## Nb2CN (space group P-3m1)
PET-OMat-S (machine-learned potential) results
mean atomic volume: 11.1 Å³ per atom

## rhombohedral Pb₃Si₁₃ (space group R3m, No. 160), uniaxial [0001] strain of +1.5%
DFT (PBEsol) results
mean atomic volume: 23.2 Å³ per atom

## Ta6WMo5 (space group Immm)
r²SCAN+rVV10 results
mean atomic volume: 16.5 Å³ per atom

## tetragonal Mn₂HfAs₂ (space group I4/mmm, No. 139)
DFT-LDA results
mean atomic volume: 14.3 Å³ per atom